Calculated properties

With rev-vdW-DF2, we obtain for NbPt2S4Se2 (space group C2/m) (at 6 GPa) a density of states within about 0.2 eV of the Fermi level of 0.506 states/eV per atom.